When decomposition of adsorbed BHN(CH₃)₂ to adsorbed N(CH₃)₂ and adsorbed BH on the Mo(110) surface is calculated with rev-vdW-DF2 (remark: this method missed its lab check), the ETS − EIS, with the adsorbed reactant as initial state is 1.36 eV.
We ran r2SCAN+rVV10//rev-vdW-DF2 on the reaction Me-amd* → CH3NC(CH2)NCH3* + H* on Ru(10-11) (Me-amd: N,N'-dimethylacetamidinate) (remark: the same calculation in rev-vdW-DF2 missed its lab check) and found that its ETS − EIS, with the adsorbed reactant as initial state is 0.64 eV.
We ran r2SCAN+rVV10//rev-vdW-DF2 on the bond scission of adsorbed CH₂CHCH that gives CH₂CHC* and H* on rhodium (111) (remark: the same calculation in rev-vdW-DF2 missed its lab check; the slab's lower magnetic state isn't used) and found that its ETS − EIS, with the adsorbed reactant as initial state is 0.30 eV.